Crystal, Space group, Functional, Formation energy [eV/atom]
ZrTiPt10P2, "I4/mmm, no. 139", r2SCAN, -0.79